[PBEsol] InGaSSe2 in No. 9: theoretical band-gap energy = 0.95 eV